Computed values

* ordered In0.5Ga0.5AlSe3 (space group No. 146), neutral interstitial indium, cell size N_atoms = 30: r²SCAN largest host-atom relaxation distance 0.550 Å